Cu<sub>2</sub>MgSiSe<sub>2</sub>Te<sub>2</sub> (C2)
functional: r2SCAN
lowest zone-centre optic mode frequency (negative when imaginary): 56.12 1/cm

Ga<sub>3</sub>Al<sub>2</sub>N<sub>4</sub>Sb (R3m)
functional: PBEsol
lowest zone-centre optic mode frequency (negative when imaginary): 32.21 1/cm

Li<sub>2</sub>CS<sub>3</sub> (P2<sub>1</sub>/m)
functional: r2SCAN+D3(BJ)
lowest zone-centre optic mode frequency (negative when imaginary): 53.35 1/cm

LaPtAl4Ge2 (R-3m)
functional: PBEsol
lowest zone-centre optic mode frequency (negative when imaginary): 61.98 1/cm

monoclinic Ag<sub>2</sub>CO<sub>3</sub>, at 7.5 GPa
functional: r2SCAN
lowest zone-centre optic mode frequency (negative when imaginary): 24.59 1/cm

CuScS<sub>2</sub> (I-42d), on the lattice of CuInS2
functional: PET-OMAD-S+D3(BJ) (machine-learned potential)
lowest zone-centre optic mode frequency (negative when imaginary): 75.13 1/cm

Ru7Al2 (P-3m1)
functional: PBEsol
lowest zone-centre optic mode frequency (negative when imaginary): 81.94 1/cm

15R-SiC, -0.8% uniaxial strain along [11-20]
functional: PBEsol
lowest zone-centre optic mode frequency (negative when imaginary): 160.6 1/cm

ordered BaTeSe<sub>0.5</sub>S<sub>0.5</sub> (P1), -1.2% biaxial strain in the (001) plane
functional: r2SCAN
lowest zone-centre optic mode frequency (negative when imaginary): 33.20 1/cm

MnBeZn2O4 (I-42m), -2.4% uniaxial strain along [110]
functional: HSE06
lowest zone-centre optic mode frequency (negative when imaginary): 149.4 1/cm

InAlO<sub>3</sub> (Cmc2<sub>1</sub>)
functional: SevenNet-l3i5+D3(BJ) (machine-learned potential)
lowest zone-centre optic mode frequency (negative when imaginary): 74.02 1/cm

AgCu<sub>7</sub> (P4/mmm)
functional: r2SCAN
lowest zone-centre optic mode frequency (negative when imaginary): 64.87 1/cm